Simulation summary

| Crystal | Symmetry | System | Functional | Remark | Result |
|---|---|---|---|---|---|
| isolated Mo atom on a suspended pristine GaS monolayer | - | where it lands, in a periodic sheet of 64 atoms | r2SCAN+rVV10 | - | E_HOMO − E_vac (atom side) -4.30 eV; E_LUMO vs. vacuum level on the side with the atom -3.69 eV |
| extra H2O (molecular or dissociated to form two hydroxyls) in amorphous Ga₂O₃ | - | at a site beside a void where it rests at charge 0 as a whole molecule, with O bonded to Ga at 2.20 Å | HSE06 (relaxed in HSE06) | a learned potential made the glass; not checked against measurements, and a related check on crystals missed; one site in one model | energy difference ΔE (two hydroxyls minus intact molecule) 0.13 eV |
| amorphous In-Ga-Zn oxide (In:Ga:Zn = 3:1:1) | - | In atom (neighbours O at 2.07, 2.08, 2.13, 2.15 and 2.15 Å; nearest metal In at 3.16 Å), defect-free, quenched sample 4 | HSE06 ΔSCF on r2SCAN geometries | not checked against measurements; a learned potential made the glass | In 3d core-level binding energy shift relative to the In average in the defect-free film 0.39 eV |
| dissociation of adsorbed SiCl₂OC(CH₃)(CHC(CH₃)(O)) into adsorbed SiClOC(CH₃)(CHC(CH₃)(O)) and an adsorbed Cl atom on the Si-terminated (111) surface of CoSi₂ | - | - | harmonic transition-state theory on r2SCAN+rVV10//rev-vdW-DF2 | the same calculation in rev-vdW-DF2 missed its lab check on barriers | log10(kf/s⁻¹) at 200 °C 9.9; log10(kf/s⁻¹) at 300 °C 10.4; log10(kf/s⁻¹) at 400 °C 10.8; log10 of the backward rate constant in site⁻¹ s⁻¹ at 300 °C and unit coverages 10.5 |
| fluorinated m-HfO₂(1̄11) slab with 18.3 F atoms per nm² of surface | - | O atom (bonded to C, and to Hf of the surface) of intact adsorbed Mo(CO)6, coverage 0.76 per nm² | r2SCAN ΔSCF on r2SCAN+rVV10 geometries | its lab check passed, but had no case like this; the surface is metastable, as it has a lower form; a bond of the surface opens | O 1s core-level binding energy (CLBE, from the surface's pre-adsorption vacuum level, aligned to one measured peak) 539.74 eV; O 1s BE shift from the substrate signal 1.91 eV; initial-state component of the O 1s binding energy shift with respect to the substrate line 1.49 eV; final-state (screening) contribution to the O 1s binding energy shift from the substrate line 0.42 eV |
| amorphous In-Ga oxide (In:Ga = 3:1) | - | In atom (bonded to 6 O; 3.36 Å from the defect) at an O vacancy holding one H (charge +1; as H on metal; the missing O was bonded to 1 In and 2 Ga; nearest metals Ga at 2.1 Å, In at 2.3 Å, Ga at 2.7 Å, Ga at 3.3 Å and In at 3.5 Å) | LAK on r2SCAN geometries | such values missed their lab check, which had only other elements; a learned potential made the glass | C_Q(¹¹⁵In) 177 MHz |
| α-quartz SiO2(0001) with 9.7 F per nm² | - | etch step (*O)2SiF2 + ClF3(g) → (*O)SiF3 + *OClF2 (ClF3 breaking the Si-O back bond), 1.44 nm² cell | rev-vdW-DF2//r2SCAN+rVV10 | not checked against measurements; other bonds change too | reaction energy from the separated reactants to the product 0.63 eV |
| hafnium disilicide | #63 | complex of one Hf atom on an Si site and one Si vacancy | r2SCAN + transition-state theory with r2SCAN vibrations | this method missed its lab check on diffusion in compounds | log₁₀ of the defect's own diffusivity parallel to c (cm²/s, not multiplied by defect concentration) at 300 °C -13.5 |
| Al(CH₃)₂* + NiCl₂* → Al(CH₃)₂Cl* + NiCl* on NiAl(110) (Al/Ni termination) | - | - | RPBE//rev-vdW-DF2 | this method puts whole depositions too far uphill | ΔE_rxn (species adsorbed separately) 0.00 eV |
| gas-phase reaction Ir(CH2CHCH2)(CO)3 → Ir(CH2CHCH2)(CO)2 + CO | - | - | r2SCAN+rVV10//PBE0-D3(BJ) | not checked against measurements | reaction enthalpy ΔrH at T = 298 K 92.0 kJ mol⁻¹ |
| net deposition reaction TiCl₄ (g) + 4 SiH₃N(CH₃)₂ (g) -> TiSi₂ (s) + 4 CH₃NCH₂ (g) + 2 SiCl₂ (g) + 8 H₂ (g) | - | - | RPBE//rev-vdW-DF2 | this method missed its lab check, putting depositions too far uphill | electronic energy change of the reaction, ΔE 7.69 eV; reaction Gibbs energy at 200 °C with all gaseous species at partial pressures of 1 bar 1.22 eV; reaction Gibbs energy at 300 °C with all gaseous species at partial pressures of 1 bar 0.08 eV; reaction Gibbs energy at 400 °C with all gaseous species at partial pressures of 1 bar -1.06 eV |
| isolated Al adatom on C2/m-phase CuAl(201̄) with Al/Cu termination | - | ideal cut, cell with β = 125° | DFT-r2SCAN | not checked against measurements; another, rearranged cut of this plane is lower; this ideal face wouldn't be stable in equilibrium | attempt frequency ν0 (Vineyard) across [01̄0] 13 THz; size of the imaginary frequency along the reaction coordinate at the transition state, jump across [01̄0] 2.7 THz |
| 2-dimethylaminoethanol adsorbed on bare Cu(111) | - | coverage 1.14 per nm², intact | r2SCAN+rVV10 | - | min. d(N–Cu), adsorbate N to surface Cu 2.22 Å; largest change in C-N bond length on adsorption 0.023 Å; largest change in C-H bond length on adsorption 0.015 Å |
| w-aluminium nitride | - | nearest-neighbor C(N)–V(N) pair, charge -1, spin 1/2, about Cs symmetry, nucleus: Al with 3 N at 1.90 to 1.95 Å, with the most spin, mean of 2 alike | DD-PBE0 on HSE06 geometries | the isotropic part lacks core polarization | isotropic hyperfine parameter a for ²⁷Al 165 MHz; b(²⁷Al) = (A∥ − A_iso)/2 15.4 MHz |
| aqueous [Ir(OH)₂(H₂O)₄]⁺ ion | - | octahedral, singlet | ωB97M-V/SMD//B3LYP-D4 with no outer waters | - | energy of the highest occupied molecular orbital -8.791 eV; E_LUMO (possibly a diffuse state) 0.497 eV; implicit-solvent free energy of solvation -363.2 kJ mol⁻¹; dipole moment about the center of mass 5.06 D |
| cyclo[CCHCH(O)CHCH]* + * → cyclo[CCCH(O)CHCH]* + H* over Ru(101̄1) | - | - | optB88-vdW//rev-vdW-DF2 | not checked against measurements | ΔE_rxn (species adsorbed separately) 0.30 eV |
| H-terminated Si(110) except at the reaction site | - | reaction GeH2(g) → GeH2* (addition to dangling bonds; the Ge atom bridges the two sites) at two bonded surface atoms (bare Si and bare Si), 1.25 nm² cell | r2SCAN+rVV10 | this method missed its lab check on barriers; no saddle was found | E_act, measured from the start of the reaction coordinate 0.00 eV |
| amorphous InGaZnO4 | - | O atom (bonded to 1 In, 1 Ga and 2 Zn; 3.21 Å from the defect) at an O vacancy holding one H (charge -1; as H on metal; the missing O was bonded to 1 In and 2 Ga; nearest metals Ga at 1.5 Å, Zn at 1.6 Å, Zn at 2.3 Å, Ga at 2.5 Å and Ga at 3.0 Å) | DFT-r2SCAN | not checked against measurements; a learned potential made the glass; metals trap two of the electrons, and in HSE06 such forms are almost never as stable as charge +1; without the cell's charged background, about 0.2 eV higher per unit of positive charge; with the core hole its sign may differ | initial-state O 1s core-level shift (CLS) from the mean O binding energy in the defect-free film 0.03 eV; initial-state O 1s core-level shift (CLS) from the same atom's binding energy in the pristine structure -0.14 eV |
| zincite (ZnO) | - | B at the Zn position, net charge +1 e | DFT-HSE06 | - | minimum principal value of the onsite force-constant tensor Φii of the boron atom 21.7 eV/Å²; on-site IFC of B (intermediate axis) 21.7 eV/Å²; on-site force constant of B along the stiffest direction 22.0 eV/Å² |
| t-HfO₂ (space group P42/nmc) co-doped with 12.5% Al and 6.25% Ti on cation sites plus 3.12% compensating V_O per O site | - | stress-free, one quasi-random Hf26Al4Ti2O62 cell | r2SCAN+rVV10 | not checked against measurements; the tetragonal cell is distorted, and is tetragonal only on average | orientationally averaged ε∞ 4.60 |
| tetragonal (P42/nmc) Hf0.5Zr0.5O2 with Sc on 6.25% of the cation sites and F on 3.12% of the anion sites | - | stress-free, one quasi-random Hf15Zr15Sc2O62F2 cell | DFT (LDA) | the same calculation in r2SCAN+rVV10 missed its lab check | ΔE relative to the polar Pca2_1 phase 43.6 meV per formula unit |
| wurtzite GaN | P63mc | Zn on Ga's site, charge 0, spin 1/2, about Cs symmetry, nucleus: Zn with 4 N at 1.98 to 2.15 Å, part of the defect, 2.15 Å from the atom with the most spin | DFT-HSE06 | the isotropic part lacks core polarization | smallest-magnitude principal value of the ⁶⁷Zn hyperfine tensor -36.8 MHz; middle ⁶⁷Zn A-tensor principal value (ordered by magnitude) -59.0 MHz; principal component of A(⁶⁷Zn) with the largest absolute value -60.1 MHz |
| gas-phase dissociative ionization e⁻ + TeMeCl → TeCl⁺ + CH3 + 2 e⁻ | - | - | ωB97M-V//ωB97X-D3(BJ) | not checked against measurements | 0 K thermochemical threshold energy 11.10 eV |
| a shorted capacitor of wurtzite GaN (0001) between B-ended TiB2(0001) electrodes | - | 8 cation planes thick, AlB2-type TiB2 strained to fit the film, abrupt single-domain model | LDA on r2SCAN+rVV10 geometries | not checked against measurements; the electrode is strained by up to 5.2%; carriers spilled into the film in r2SCAN+rVV10, so barriers and fields reflect a pinned band edge, not the interface | internal electric field along the film normal (positive along the polarization) 7.3 MV/cm |